Computed values

With TASK, we obtain for missing N atom near the interface of an Al2O3 film on GaN(0001) (6.1 Å inside GaN from its N-polar (000-1) interface with Al2O3 (interface 2), bonded to 4 Ga) (remark: one site in one model; a metastable level in HSE06; not converged with the cell's size; the same calculation in HSE06 missed its lab check) an E(+3/+2) − E_V, with E_V of GaN of 0.28 eV.